Calculations on one HF molecule in amorphous SiOₓ with x = 1.5 (modelled as Si44O66) (at one cell's lowest site, centred 2.74 Å from the nearest atom of the undisturbed glass, closest contact H to O 1.75 Å) with rev-vdW-DF2 on r2SCAN+rVV10 geometries (remark: not checked against measurements; the glass is a bond-switching model) yield a solution energy (from the free gas, negative if bound) of -0.52 eV.

Calculations on gaseous Mg(OH)(Me-amd)⁺ (doublet, cation of: (N,N'-dimethylacetamidinato)(hydroxo)magnesium) with ωB97X-D3(BJ) yield a Mg-O distance of 1.738 Å, a Mg-N distance (center to ligand) of 2.124 Å, a N-Mg-N angle of 62 degrees and a N-Mg-O angle of 149 degrees.

Calculations on CH3NH adsorbed on Al-terminated Ni2Al3(10-11) with optB88-vdW//rev-vdW-DF2 (remark: the same calculation in rev-vdW-DF2 missed its lab check) yield a formation energy (against CH4(g), NH3(g) and H2(g)) of -0.78 eV.

Calculations on the solute Ag on the (111) surface of Al (Fm-3m, cubic) (unreconstructed vicinal (332) surface, close-packed B-type steps (triangular microfacet), terrace width 13.1 Å, one Ag atom per 8.5 Å of step length) with DFT-PBEsol (remark: the same calculation in r2SCAN+rVV10 missed its lab check; sensitive to the k-mesh) yield a binding energy to the step (from its best terrace site to its best step site, positive if it gathers at steps) of 0.25 eV, a change in the step energy per length (on moving the Ag from the terrace to the step) of -29 meV/Å, a log10 of the ratio of its best step site's occupancy to its best terrace site's (dilute Boltzmann estimate at 25 °C) of 4.2, a log10 of the ratio of its best step site's occupancy to its best terrace site's (dilute Boltzmann estimate at 200 °C) of 2.6 and a log10 of the ratio of its best step site's occupancy to its best terrace site's (dilute Boltzmann estimate at 400 °C) of 1.9.